## Cu3VTe3Se (No. 160)
HSE06 + SOC results
intrinsic electron or hole concentration at 600 K: 4.7e+15 cm^-3
intrinsic electron or hole concentration at 900 K: 3.1e+17 cm^-3

## Si2BP (No. 122)
HSE06 + SOC results
intrinsic electron or hole concentration at 600 K: 5.9e+15 cm^-3
intrinsic electron or hole concentration at 900 K: 2.6e+17 cm^-3

## Sr4SbNTe (No. 63)
r2SCAN + SOC results
remark: The undoped crystal's own electrons and holes change the coefficient by 10 μV/K or more up to 10¹⁹ per cm³ at 900 K, and the second set's often at heavier doping and lower temperature too. Those values hang on the gap, and on giving electrons and holes the same relaxation time. r2SCAN usually makes a gap too narrow. HSE06 gives these bands a gap of 1.09 eV
intrinsic electron or hole concentration at 600 K: 3.6e+16 cm^-3
intrinsic electron or hole concentration at 900 K: 7.2e+17 cm^-3

## BaRh2Si9 (No. 15)
HSE06 + SOC results
intrinsic electron or hole concentration at 300 K: 3.7e+16 cm^-3
intrinsic electron or hole concentration at 600 K: 3.5e+18 cm^-3
intrinsic electron or hole concentration at 900 K: 2.1e+19 cm^-3